Crystal	System	Functional	Remark	Isotropic component of the tin-119 hyperfine tensor [MHz]	Anisotropic part (A∥ − a)/2 of the ¹¹⁹Sn hyperfine interaction [MHz]
rutile SnO2	complex formed by gallium incorporated on the tin sublattice and an oxygen monovacancy, charge +2, spin 1/2, about Cs symmetry, nucleus: Sn with 6 O at 2.04 to 2.10 Å, 4.85 Å from the atom with the most spin, mean of 2 alike	PBEsol on HSE06 geometries	the isotropic part lacks core polarization	21.4	-0.21